{"compound": "F at the symmetric Σ9 (221)[1-10] tilt GB in Rh (fcc)", "system": "1.15 at/nm² of solute", "method": "r²SCAN", "remark": "this method missed its lab check", "strongest-binding-site segregation energy, relative to the most stable site in bulk Rh (negative if bound) [eV]": -1.23}